| Compound | Method | log10 of the forward rate coefficient in s⁻¹ at 200 °C | log10 of the forward rate coefficient in s⁻¹ at 300 °C | log10 of the forward rate coefficient in s⁻¹ at 400 °C | log10 kb (s⁻¹ per site, unit coverages) at 300 °C |
|---|---|---|---|---|---|
| dissociation of adsorbed CHCHC(O)CHCC into adsorbed CCHC(O)CHCC and H on Rh(211) | harmonic transition-state theory on RPBE//rev-vdW-DF2 | 6.5 | 7.6 | 8.4 | 2.9 |